compound; space group; functional; result
Rb2AgVCl6; No. 87; HSE06 hybrid DFT; "calculated least direct gap 3.06 eV; density 3.35 g/cm³; energy above competing phases 10 meV/atom"
Ba2SiS4 (barium thiosilicate); No. 62; HSE06 hybrid DFT; calculated least direct gap 4.10 eV
TlAsO2; No. 57; HSE06 hybrid DFT; calculated least direct gap 3.47 eV
CoTiO3; R3c; r2SCAN+U; calculated least direct gap 2.63 eV
chalcopyrite BeGeP2; -; HSE06 hybrid DFT; "calculated least direct gap 1.92 eV; calculated band gap with spin-orbit coupling 1.58 eV"
Sr3ZnTa2O9 (strontium zinc tantalate); No. 164; HSE06 hybrid DFT; calculated least direct gap 5.29 eV
CaSi7N10; No. 7; HSE06 hybrid DFT; "calculated least direct gap 5.23 eV; density 2.94 g/cm³; energy above competing phases 52 meV/atom"
GaAlAsP; No. 160; HSE06 hybrid DFT; calculated least direct gap 2.10 eV